Computed values

Q: What does rVV10 give for 6H-SiC (space group P6₃mc) (P63mc starting geometry (form 2))?
A: The crystal density is 3.140 g/cm3, the mean nearest-neighbour distance is 1.901 Å, the lattice constant a is 3.105 Å, the unit-cell parameter c is 15.24 Å and the minimum nearest-neighbour distance for Si is 1.900 Å.
When it is measured, the density is 3.2 g/cm³ (α (6H)) and a = 3.081, c = 15.092 Å (6H).

Q: What does PBEsol give for PbSc2ZrO6 (space group I-42m)?
A: The crystal density is 6.498 g/cm3, the mean nearest-neighbour distance is 2.137 Å, the lattice constant a is 5.499 Å, the unit-cell parameter c is 8.185 Å and the average distance from the Pb site to its 20 nearest neighbors is 3.090 Å.

Q: What does r2SCAN give for BGaAl₂Sb₄ (space group Cm)?
A: The crystal density is 4.899 g/cm3, the mean nearest-neighbour distance is 2.485 Å, the lattice constant a is 13.95 Å, the b-axis lattice constant is 4.180 Å, the unit-cell parameter c is 7.329 Å and the lattice parameter β (conventional cell) is 99.66 degrees.

Q: What does PBEsol give for GeBiGaSe₄ (space group I-4m2)?
A: The crystal density is 6.368 g/cm3, the mean nearest-neighbour distance is 2.596 Å, the lattice constant a is 5.648 Å, the unit-cell parameter c is 10.91 Å and the average distance from the Ga site to its 6 nearest neighbors is 2.718 Å.

Task: estimate the PBEsol result for ordered Hg₀.₅Zn₀.₅S (space group P3m1).
Answer: crystal density 6.171 g/cm3, mean nearest-neighbour distance 2.378 Å, lattice constant a 3.948 Å, unit-cell parameter c 6.579 Å and average distance from the S site to its 4 nearest neighbors 2.440 Å

Task: estimate the PBE result for La4PdCuO8 (space group C2/m).
Answer: crystal density 6.548 g/cm3, mean nearest-neighbour distance 2.161 Å, lattice constant a 13.57 Å, b-axis lattice constant 3.899 Å, unit-cell parameter c 8.270 Å and lattice parameter β (conventional cell) 98.42 degrees

Q: What does PBE give for CdHgSeTe (space group Pmm2)?
A: The crystal density is 6.460 g/cm3, the mean nearest-neighbour distance is 2.756 Å, the lattice constant a is 4.558 Å, the b-axis lattice constant is 4.566 Å, the unit-cell parameter c is 6.418 Å and the minimum nearest-neighbour distance for Hg is 2.750 Å.

Q: What does rev-vdW-DF2 give for ordered ZrS₁.₅Se₀.₅ (space group P3m1)?
A: The crystal density is 4.226 g/cm3, the mean nearest-neighbour distance is 2.587 Å, the lattice constant a is 3.686 Å, the unit-cell parameter c is 11.95 Å and the average distance from the Zr site to its 6 nearest neighbors is 2.599 Å.

Task: estimate the PBE result for Ga2Al2Sb3As (space group C2).
Answer: crystal density 4.634 g/cm3, mean nearest-neighbour distance 2.579 Å, lattice constant a 8.634 Å, b-axis lattice constant 12.17 Å, unit-cell parameter c 8.641 Å and lattice parameter β (conventional cell) 90.00 degrees

Q: What does PBEsol give for the V-Ru compound V₃Ru (space group Fm-3m)?
A: The crystal density is 8.188 g/cm3, the mean nearest-neighbour distance is 2.557 Å, the lattice constant a is 5.906 Å and the average distance from the Ru site to its 8 nearest neighbors is 2.557 Å.

Task: estimate the r2SCAN result for PbSnSSe (space group P4/mmm).
Answer: crystal density 6.688 g/cm3, mean nearest-neighbour distance 2.997 Å, lattice constant a 4.254 Å, unit-cell parameter c 5.994 Å and average distance from the Sn site to its 6 nearest neighbors 3.004 Å

Q: What does r2SCAN give for Li₆CTe (space group P-6m2)?
A: The crystal density is 2.459 g/cm3, the mean nearest-neighbour distance is 2.232 Å and the lattice constant a is 4.275 Å.

Q: What does PBEsol give for SrNi5 (space group P6/mmm)?
A: The crystal density is 7.600 g/cm3, the mean nearest-neighbour distance is 2.490 Å, the lattice constant a is 4.983 Å, the unit-cell parameter c is 3.873 Å and the average distance from the Sr site to its 18 nearest neighbors is 3.062 Å.

Task: estimate the PBEsol result for PrYO2F2 (space group R3m).
Answer: crystal density 6.045 g/cm3, mean nearest-neighbour distance 2.320 Å, lattice constant a 3.851 Å, unit-cell parameter c 19.24 Å and average distance from the Pr site to its 8 nearest neighbors 2.415 Å

Q: What does PBE give for ordered Si₀.₅Ge₀.₅ (space group P6₃/mmc)?
A: The crystal density is 4.553 g/cm3, the mean nearest-neighbour distance is 2.640 Å, the lattice constant a is 3.787 Å, the unit-cell parameter c is 5.914 Å and the minimum nearest-neighbour distance for Si is 2.640 Å.

Q: What does rev-vdW-DF2 give for ordered SnS₀.₂₅Se₀.₅Te₀.₂₅ (space group Pm)?
A: The crystal density is 5.856 g/cm3, the mean nearest-neighbour distance is 2.764 Å, the lattice constant a is 4.571 Å, the b-axis lattice constant is 4.213 Å, the unit-cell parameter c is 11.67 Å and the lattice parameter β (conventional cell) is 90.38 degrees.

Task: estimate the PBEsol result for BaZrGe2O7 (space group Imma).
Answer: crystal density 6.261 g/cm3, mean nearest-neighbour distance 1.983 Å, lattice constant a 6.835 Å, b-axis lattice constant 7.228 Å, unit-cell parameter c 10.43 Å and average distance from the Zr site to its 2 nearest neighbors 1.985 Å

Task: estimate the PBEsol result for CdZnTe2 (space group R3m).
Answer: crystal density 5.846 g/cm3, mean nearest-neighbour distance 2.670 Å, lattice constant a 4.421 Å, unit-cell parameter c 21.80 Å and average distance from the Te site to its 4 nearest neighbors 2.715 Å

Q: What does PBE give for Hf₂Ti₂MoN₅ (hafnium titanium molybdenum nitride) (space group R3m)?
A: The crystal density is 9.730 g/cm3, the mean nearest-neighbour distance is 2.182 Å, the lattice constant a is 3.104 Å, the unit-cell parameter c is 37.97 Å and the average distance from the Mo site to its 6 nearest neighbors is 2.203 Å.

Task: estimate the LDA result for AuMn₂NiO₄ (gold manganese nickel oxide) (space group Pmmm).
Answer: crystal density 8.756 g/cm3, mean nearest-neighbour distance 2.021 Å, lattice constant a 2.916 Å, b-axis lattice constant 4.164 Å, unit-cell parameter c 6.708 Å and average distance from the Ni site to its 6 nearest neighbors 1.960 Å

Task: estimate the r2SCAN result for ZrNb₂N₃ (zirconium niobium nitride) (space group C2/m).
Answer: crystal density 7.833 g/cm3, mean nearest-neighbour distance 2.202 Å, lattice constant a 13.82 Å, b-axis lattice constant 3.142 Å, unit-cell parameter c 6.326 Å and lattice parameter β (conventional cell) 99.96 degrees

Task: estimate the PBEsol result for ordered Mg₀.₂₅Cd₀.₂₅Zn₀.₅O (space group Amm2).
Answer: crystal density 5.111 g/cm3 and mean nearest-neighbour distance 1.989 Å

Q: What does PBEsol give for In₂CN (space group R-3m)?
A: The crystal density is 8.119 g/cm3, the mean nearest-neighbour distance is 2.349 Å, the lattice constant a is 3.306 Å, the unit-cell parameter c is 33.15 Å and the average distance from the In site to its 6 nearest neighbors is 2.356 Å.

Task: estimate the r²SCAN+D3(BJ) result for TaZrSe4 (space group P2/m).
Answer: crystal density 6.912 g/cm3, mean nearest-neighbour distance 2.615 Å, lattice constant a 6.209 Å, b-axis lattice constant 3.615 Å, unit-cell parameter c 6.295 Å and lattice parameter β (conventional cell) 90.17 degrees

Q: What does PBEsol give for the Li-Mg-Bi compound LiMgBi (space group P4/nmm)?
A: The crystal density is 5.848 g/cm3, the mean nearest-neighbour distance is 2.886 Å, the lattice constant a is 4.322 Å, the unit-cell parameter c is 7.304 Å and the average distance from the Bi site to its 9 nearest neighbors is 2.984 Å.

Task: estimate the PBEsol result for LiBiS3 (space group R-3c).
Answer: crystal density 4.795 g/cm3, mean nearest-neighbour distance 2.428 Å, lattice constant a 7.226 Å, unit-cell parameter c 14.34 Å and average distance from the S site to its 3 nearest neighbors 2.594 Å

Task: estimate the PBE result for ZnTe (zinc telluride) (+2.4% equibiaxial strain in (001)).
Answer: crystal density 5.316 g/cm3, mean nearest-neighbour distance 2.697 Å, min. Zn–1NN distance 2.697 Å, d_max from Zn to its first coordination shell 2.697 Å and out-of-plane strain normal to (001) -2.598 %
As measured, unstrained ZnTe (zincblende, F-43m) has a density of 5.636 g/cm³.

Task: estimate the PBEsol result for Nb₃HfO₈ (niobium hafnium oxide) (space group C222).
Answer: crystal density 6.631 g/cm3, mean nearest-neighbour distance 2.011 Å, lattice constant a 5.706 Å, b-axis lattice constant 8.996 Å, unit-cell parameter c 5.710 Å and average distance from the Hf site to its 6 nearest neighbors 2.063 Å

Task: estimate the rev-vdW-DF2 result for SnHf₂CGe₂ (space group P3m1).
Answer: crystal density 8.199 g/cm3, mean nearest-neighbour distance 2.425 Å, lattice constant a 3.272 Å, unit-cell parameter c 13.82 Å and avg. 1NN shell distance (Hf site) 2.521 Å

Task: estimate the PBE result for Bi₂WTe₆ (bismuth tungsten telluride) (space group R-3) (under an applied pressure of 1.5 GPa).
Answer: crystal density 8.059 g/cm3, mean nearest-neighbour distance 2.822 Å and average distance from the Bi site to its 10 nearest neighbors 3.598 Å

Task: estimate the PBEsol result for Sn₃Ge₂Pb (space group Imm2).
Answer: crystal density 6.249 g/cm3, mean nearest-neighbour distance 2.693 Å, lattice constant a 4.434 Å, b-axis lattice constant 13.39 Å, unit-cell parameter c 6.345 Å and average distance from the Pb site to its 4 nearest neighbors 2.792 Å

Q: What does PBEsol give for HgMnSSe (space group R3m)?
A: The crystal density is 7.558 g/cm3, the mean nearest-neighbour distance is 2.567 Å, the lattice constant a is 3.268 Å, the unit-cell parameter c is 26.12 Å and the average distance from the Hg site to its 6 nearest neighbors is 3.268 Å.